When the reaction N-H* + HfCp2Cl2 → N-Hf(C5H5)2Cl* + HCl (HfCp2Cl2 = dichlorobis(cyclopentadienyl)hafnium) at a full inhibitor layer of acetylacetone (enol) (bound by Hacac + NH2* → C5H7O2* + NH3; 3.4 per nm²) on amorphous Si3N4 with surface densities of 4.3 NH2 and 4.3 NH per nm² (1.16 nm² cell) is calculated with r²SCAN+rVV10 (remark: not checked against measurements; from a constrained structure, not a true saddle; its edge-sharing tetrahedra may be unusually reactive; one patch of a glass that a learned potential made; the slab has a lower form), the transition-state energy (relative to the separated reactants) is 8.27 eV, the activation barrier (from the adsorbed state) is 9.00 eV and the shift of the transition-state energy by the inhibitor (inhibited less uninhibited surface, each at its best site) is 8.28 eV.
We ran r²SCAN on HSE06 geometries on the point defect Na_i in low quartz (silica) (charge 0, spin 1/2, about C1 symmetry, nucleus: O with 2 Si at 1.60 to 1.72 Å and 1 Na at 2.18 Å, 1.72 Å from the atom with the most spin) (remark: this charge is never the stable one) and found that its quadrupole coupling eQVzz/h of ¹⁷O is -5.61 MHz and its net spin on the atom (in its Voronoi cell) is 0.021 electrons.
We ran harmonic transition-state theory on optB88-vdW//rev-vdW-DF2 on the reaction AlHCl* → AlCl* + H* on Al/Rh-terminated RhAl(110) (remark: the same calculation in rev-vdW-DF2 missed its lab check on barriers) and found that its log10 of the backward rate constant in s⁻¹ (300 °C, per site at unit coverages) is 12.0.
We ran HSE06 (relaxed in HSE06) on Cl on O's site in amorphous In-Ga oxide (In:Ga = 1:1) (at an O site originally bonded to Ga at 1.84 Å, Ga at 1.86 Å, In at 2.08 Å, Fermi level at the conduction band minimum, against ½Cl2 and ½O2) (remark: a learned potential made the glass; not checked against measurements; one site in one model; includes a lasting rearrangement of the glass) and found that its formation energy (charge +1) is 1.94 eV.
We ran PBEsol + Kubo-Greenwood on randomly distributed Ti vacancies in titanium aluminide (space group P4/mmm) (11.8 per 100 lattice sites, or 24% of the Ti sites, atoms at rest, averaged over directions) (remark: not checked against measurements; the lattice partly rebuilt itself on relaxing; a cell changed shape, which a film might not allow; not fully relaxed) and found that its residual resistivity is 200 μΩ cm and its residual resistivity per defect concentration is 17 μΩ cm per % of sites.
We ran rev-vdW-DF2 on an adlayer of NH on Mo(111) (1.2 nm² cell) and found that its work function (0.8 per nm²) is 4.11 eV, its mean Bader charge per adsorbate (0.8 per nm²) is -0.98 e, its work function (3.3 per nm²) is 3.67 eV, its mean Bader charge per adsorbate (3.3 per nm²) is -1.00 e, its work function (5.8 per nm²) is 3.24 eV and its mean Bader charge per adsorbate (5.8 per nm²) is -1.01 e.
We ran r²SCAN + spin-orbit coupling + Boltzmann transport with a constant mean free path on RbCu4Se3 (space group P4/mmm) (r2SCAN structure) (remark: the same calculation in r2SCAN missed its lab check; so anisotropic that a polycrystal's value can lie far from the mean) and found that its ordinary weak-field Hall coefficient at 295 K (negative if electron-like) (field along a) is 14.5 ×10⁻¹⁰ m³/C, its ordinary weak-field Hall coefficient at 295 K (negative if electron-like) (field along c) is 7.44 ×10⁻¹⁰ m³/C and its ordinary weak-field Hall coefficient at 295 K (negative if electron-like) (averaged over directions) is 12.1 ×10⁻¹⁰ m³/C.
We ran rev-vdW-DF2 on Pd-for-Se substitution in a freestanding 2H-phase MoSe2 monolayer (remark: a lower bound, as the guest's own compounds aren't counted; not checked against measurements) and found that its formation energy when neutral (Mo-rich, with Pd from fcc Pd) is 1.52 eV and its formation energy when neutral (Se-rich, with Pd from fcc Pd) is 2.44 eV.
When an O atom (bonded to 2 In and 1 Ga; 3.46 Å from the defect) at interstitial H (charge -1; as H on metal; nearest metals Ga at 1.6 Å, In at 1.9 Å, Ga at 2.7 Å, Zn at 3.1 Å and Ga at 3.2 Å) in amorphous In-Ga-Zn oxide (In:Ga:Zn = 2:2:1) is calculated with r²SCAN (remark: such values missed their lab check; a learned potential made the glass; usually not the lowest form at this charge), the quadrupole coupling C_Q of ¹⁷O is 4.82 MHz and the field-gradient asymmetry η is 0.36.
When gaseous NbF3⁻ (anion of: niobium trifluoride) is calculated with ωB97M-V//ωB97X-D3(BJ) (remark: a ground state's spin is unsure), the ground-state spin multiplicity is 2.
We ran r²SCAN on a single interstitial Sr atom in a-Si3N4 (charge 0, mean over cells' lowest sites) (remark: a learned potential made the glass; the guest binds to a flaw of the glass in some cells) and found that its Bader charge of Sr is 1.58 e and its net spin moment is 0 μB.
We ran CCSD(T)//ωB97X-D3(BJ) on the dissociation of an isolated Ir(O)H molecule into IrO and H⁻ upon capture of a free electron (remark: not checked against measurements; some of this molecule's thresholds have a large triples correction; a ground state's spin is unsure) and found that its thermochemical threshold energy at 0 K is 2.41 eV.
When the reaction Ru(cymene)(chd)(g) + 16 NH3(g) → Ru(s) + 16 HCN(g) + 27 H2(g) (chd: 1,3-cyclohexadiene, cymene: p-cymene) is calculated with ωB97M(2) with measured sublimation enthalpies (remark: the same calculation in ωB97M-V missed its lab check), the reaction enthalpy at 298 K is 29.45 eV.
We ran r²SCAN+rVV10 on initially bare bixbyite In2O3(111), after adsorbing 0.6 HBr per nm² (1.78 nm² cell) and found that its shift of the vacuum level from the unmodified surface (against the potential deep in the slab) is -0.03 eV.
We ran HSE06 + transition-state theory with a kT/h prefactor on three-coordinated Si defect (2 × Si, 1 × O neighbors) near the interface of Si(001) with a SiO2/HfO2 stack, SiO2 next to the Si (0.5 Å into the Si from interface 4, the lower (001) face of Si against SiO2, total charge +1, reaction: Si-H → bare Si + H in a nearby bond) (remark: one path at one site in one model; this method missed its lab check) and found that its log10 of the zero-point-corrected reverse rate per second (at 125 °C) is 2.1 and its log10 of the zero-point-corrected reverse rate per second (at 400 °C) is 6.8.
When XeF2 on fluorinated m-HfO2(-111), surface F density 18.3 × 10¹⁴ cm⁻² (coverage 0.76 per nm², intact) is calculated with r²SCAN+rVV10 (remark: the surface is metastable, as it has a lower form; a bond of the surface opens), the net Bader charge on the adsorbate is 0.09 e and the vacuum level shift on adsorption is -0.59 eV.
We ran r²SCAN on a Ga atom (bonded to 4 O; 3.57 Å from the defect) at an O vacancy holding one H (charge +1; as H on metal; the missing O was bonded to 3 In and 1 Zn; nearest metals Zn at 1.8 Å, In at 2.1 Å, In at 2.4 Å, In at 2.5 Å and Ga at 3.6 Å) in InGaZnO4 in the amorphous state (remark: such values missed their lab check; a learned potential made the glass) and found that its quadrupole coupling C_Q of ⁷¹Ga is -12.5 MHz and its field-gradient asymmetry η is 0.80.
When Pca21-phase ZrO2 with calcium on 3.12% of its cation sites, 1.56% of its O sites vacant to compensate and a further 1.56% vacant without compensation (stress-free, one quasi-random Zr31CaO62 cell) is calculated with LDA (remark: not checked against measurements), the lattice constant a is 5.209 Å, the lattice constant b is 5.016 Å and the lattice constant c is 5.045 Å.
We ran r²SCAN + transition-state theory on H interstitial in 4:1:1 (In:Ga:Zn) amorphous In-Ga-Zn oxide (174-atom sample no. 3) (remark: a learned potential made the glass; not checked against measurements) and found that its ratio of the proton's diffusivity to the deuteron's (at 100 °C) is 1.1, its ratio of the proton's diffusivity to the deuteron's (at 200 °C) is 1.1, its ratio of the proton's diffusivity to the deuteron's (at 300 °C) is 1.2 and its ratio of the proton's diffusivity to the deuteron's (at 400 °C) is 1.3.
When the point defect Mn_Ti in titanium disilicide (space group Fddd) is calculated with PBEsol on r²SCAN geometries (remark: not checked against measurements), the solution energy (against bulk Mn and bulk Ti) is 1.03 eV.
When O2 on H-terminated Si0.5Ge0.5(100)-(2×1), with one H per dimer atom (coverage 0.82 per nm², reacted: 2 of its O on 1 Si, inserted into a surface bond, and in the surface 1 Si-Si bond opened) is calculated with ωB97M-V//r²SCAN+rVV10 (remark: not checked against measurements; one random arrangement of the alloy; other products may be lower), the reactive adsorption energy from the gas (negative if exothermic) is -2.30 eV.
We ran r²SCAN ΔSCF on r²SCAN+rVV10 geometries on a C atom (in CH3; bonded to 3 H, and to Si of the surface) of reacted AlMe3 (split into C2H6AlCl (with Cl from the slab, with no bond to the surface) and CH3 (on Si)) on chlorine-passivated Si(100)-2×1 surface with a single Cl on every dimer atom (coverage 0.85 per nm²) (remark: its lab check passed, but had no case like this; other products may be lower) and found that its core-level C 1s binding energy (from the vacuum level of the adsorbate-free surface, calibrated to one measured line) is 289.40 eV.
We ran r²SCAN on an In atom (bonded to 6 O; 3.60 Å from the defect) at an O vacancy (charge +2; the missing O was bonded to 2 In and 2 Zn; nearest metals Zn at 2.2 Å, In at 2.4 Å, In at 2.5 Å, Zn at 2.7 Å and Ga at 3.4 Å) in amorphous phase of In-Ga-Zn-O with 3:1:1 cation stoichiometry (remark: not checked against measurements; a learned potential made the glass; without the cell's charged background, about 0.2 eV higher per unit of positive charge; with the core hole its sign may differ) and found that its initial-state In 1s binding-energy shift (relative to its element's mean in the defect-free film) is 0.04 eV and its initial-state In 1s binding-energy shift (relative to the same atom without the defect) is 0.45 eV.
We ran RPBE//rev-vdW-DF2 on the reaction CH3C(N)NH2* → CH3C(N)NH* + H* on Al/Co-terminated CoAl(110) and found that its activation barrier from the adsorbed reactant is 1.04 eV.
When the point defect Pb_Al in sapphire (alumina) (charge -1, atom: O with 3 Al at 1.78 to 1.89 Å, 1 Pb at 2.19 Å and 1 O at 2.28 Å, 2.2 Å from the defect) is calculated with PBEsol ΔSCF on r²SCAN geometries (remark: such values missed their lab check), the core-level O 1s binding-energy shift (relative to the perfect crystal) is -1.32 eV.
We ran r²SCAN with HSE06 band edges on the point defect Re_Ga in ZB gallium arsenide (in the growth that favours it most, with chemical potentials relative to the elements of 0 eV for Re and -0.75 eV for Ga) (remark: not checked against measurements) and found that its formation energy with Fermi level at valence band top (charge +2) is 2.16 eV, its formation energy with Fermi level at valence band top (charge +1) is 2.10 eV, its formation energy with Fermi level at valence band top (charge 0) is 2.37 eV, its formation energy with Fermi level at valence band top (charge -1) is 3.80 eV, its formation energy with Fermi level at valence band top (charge -2) is 5.50 eV and its formation energy with Fermi level in mid gap is 2.37 eV.
When aluminum (space group Fm-3m) (in shear on (111) along [1-10], other stresses relaxed) is calculated with r²SCAN, the strain energy (at 1.4% shear strain) is 0.4 meV/atom, the strain energy (at 3.5% shear strain) is 2.5 meV/atom, the strain energy (at 7% shear strain) is 9.8 meV/atom, the strain energy (at 10.5% shear strain) is 21.3 meV/atom and the strain energy (at 14% shear strain) is 35.5 meV/atom.
We ran r²SCAN on tungsten (space group Im-3m) (in tension along [221], other stresses relaxed) and found that its stiffness of the softest long-wavelength acoustic wave (at 22.5% tensile strain) is 16.9 GPa.
We ran r²SCAN+rVV10 on an isolated slab with 8 metal-atom layers built from bulk P21/c ZrO2 in the (011) orientation (with 1 × (3 O replaced by 2 N) on each face per 38 Å² cell) (remark: not checked against measurements) and found that its surface energy (mean of both faces, relative to the crystal and free NH3 and H2O at 0 K) is 3.9 J/m², its energy relative to the bulk monoclinic (P21/c) phase and free NH3 and H2O at 0 K is 1166.7 meV per cation, its energy change from the bare film (per 3 O replaced by 2 N, taking up NH3 and giving off H2O, negative if favorable) is 5.068 eV, its magnitude of the difference between its faces' vacuum levels is 0.00 eV and its change in ionisation energy from the bare film (from the bulk band edge, mean of both faces) is -0.46 eV.
When the reaction ScCl* → Sc* + Cl* on Sc/Si-terminated ScSi(010) (axes c < a < b) is calculated with optB88-vdW//rev-vdW-DF2 (remark: this method puts whole depositions too far uphill; the program warned about an electronic state), the reaction energy (each species adsorbed separately) is 0.58 eV.
We ran r²SCAN on the point defect V_Al in Zr3Al (space group Pm-3m) (remark: this method missed its lab check on diffusion in compounds) and found that its effective formation energy (stoichiometric crystal at 300 °C) is 2.39 eV.
We ran HSE06 ΔSCF on r²SCAN geometries on the point defect V_Si in sinoite (disilicon dinitride oxide) (charge -4, atom: Si with 3 N at 1.59 to 1.77 Å and 1 O at 1.66 Å, 2.9 Å from the defect) (remark: such values missed their lab check; the frozen core may make Si's shifts 10 to 20% too large) and found that its core-level Si 2p binding-energy shift (relative to the perfect crystal) is -3.70 eV.